Compound & Symmetry & System & Functional & Result & experiment \\
\hline
Th$_2$BiN$_2$ & #139 & at 4 GPa & r2SCAN & length of lattice vector a 4.025 Å; c lattice constant 13.75 Å; ρ 10.45 g/cm3; average nearest-neighbor distance 2.585 Å; d$_{min}$(Bi–first shell) 3.650 Å; longest Bi bond length in the first coordination shell 4.025 Å & Th2BiN2 ((Na,Bi)2O2Cl type, I4/mmm) at ambient pressure: a = 4.075, c = 13.62 Å; Th2BiN2 ((Na0.25Bi0.75)2O2Cl type, I4/mmm) at ambient pressure: density 10.3 g/cm³ (X-ray density) \\
CsRbCoF$_4$ & #62 & - & PBE+U & length of lattice vector a 8.340 Å; unit-cell edge length b 6.546 Å; c lattice constant 11.19 Å & - \\